[DFT (r2SCAN)] skutterudite CeOs₄P₁₂, 189Os Mössbauer spectrum: Os isomer shift relative to a ¹⁸⁹Ir source = -0.03 mm/s, Os quadrupole interaction eQV_zz = 11.36 mm/s, principal EFG component Vzz at the Os site = 16.0 ×10²¹ V/m², electric field gradient asymmetry η at the osmium nucleus = 0.00
[DFT (r2SCAN)] PuOs4P12 (Im-3), 189Os Mössbauer spectrum: Os isomer shift relative to a ¹⁸⁹Ir source = -0.05 mm/s, Os quadrupole interaction eQV_zz = 12.45 mm/s, principal EFG component Vzz at the Os site = 17.5 ×10²¹ V/m², electric field gradient asymmetry η at the osmium nucleus = 0.08
[DFT (r2SCAN)] Os₃Be₁₇ (Im-3), 189Os Mössbauer spectrum: Os isomer shift relative to a ¹⁸⁹Ir source = 0.02 mm/s, Os quadrupole interaction eQV_zz = -11.16 mm/s, principal EFG component Vzz at the Os site = -15.7 ×10²¹ V/m², electric field gradient asymmetry η at the osmium nucleus = 0.75
[DFT (r2SCAN)] YOs2Si2 (I4/mmm), 189Os Mössbauer spectrum: Os isomer shift relative to a ¹⁸⁹Ir source = 0.18 mm/s, Os quadrupole interaction eQV_zz = 13.08 mm/s, principal EFG component Vzz at the Os site = 18.4 ×10²¹ V/m², electric field gradient asymmetry η at the osmium nucleus = 0.00
[DFT (r2SCAN)] Zr₂OsPtSb₂ (I-42d), 189Os Mössbauer spectrum: Os isomer shift relative to a ¹⁸⁹Ir source = 0.11 mm/s, Os quadrupole interaction eQV_zz = 0.79 mm/s, principal EFG component Vzz at the Os site = 1.11 ×10²¹ V/m², electric field gradient asymmetry η at the osmium nucleus = 0.00
[DFT (r2SCAN)] GdOs₂Al₂B (P4/mmm), 189Os Mössbauer spectrum: Os isomer shift relative to a ¹⁸⁹Ir source = 0.11 mm/s, Os quadrupole interaction eQV_zz = -15.01 mm/s, principal EFG component Vzz at the Os site = -21.1 ×10²¹ V/m², electric field gradient asymmetry η at the osmium nucleus = 0.94
[DFT (r2SCAN)] La₂Os₂Ge₂C (C2/m), 189Os Mössbauer spectrum: Os isomer shift relative to a ¹⁸⁹Ir source = -0.28 mm/s, Os quadrupole interaction eQV_zz = -9.46 mm/s, principal EFG component Vzz at the Os site = -13.3 ×10²¹ V/m², electric field gradient asymmetry η at the osmium nucleus = 0.41
[DFT (r2SCAN)] CeOsSi (P4/nmm), 189Os Mössbauer spectrum: Os isomer shift relative to a ¹⁸⁹Ir source = -0.18 mm/s, Os quadrupole interaction eQV_zz = 7.20 mm/s, principal EFG component Vzz at the Os site = 10.1 ×10²¹ V/m², electric field gradient asymmetry η at the osmium nucleus = 0.00
[DFT (r2SCAN)] Fr₂OsO₂F₄ (C2/m), 189Os Mössbauer spectrum: Os isomer shift relative to a ¹⁸⁹Ir source = -0.19 mm/s, Os quadrupole interaction eQV_zz = -34.07 mm/s, principal EFG component Vzz at the Os site = -47.8 ×10²¹ V/m², electric field gradient asymmetry η at the osmium nucleus = 0.02
[DFT (r2SCAN)] SmOs₄B₄ (P4₂/n), 189Os Mössbauer spectrum: Os isomer shift relative to a ¹⁸⁹Ir source = -0.16 mm/s, Os quadrupole interaction eQV_zz = 13.70 mm/s, principal EFG component Vzz at the Os site = 19.2 ×10²¹ V/m², electric field gradient asymmetry η at the osmium nucleus = 0.54